Calculated properties

Compound; Space group; Functional; Result
hexagonal NbSbS₂; P6₃/mmc, hexagonal; r2SCAN+rVV10, from the optical spectrum; Drude plasma energy ħω_p 5.21 eV
monoclinic Na₂CaHfO₄; C2, monoclinic; r2SCAN meta-GGA; enthalpy of formation -2.87 eV per atom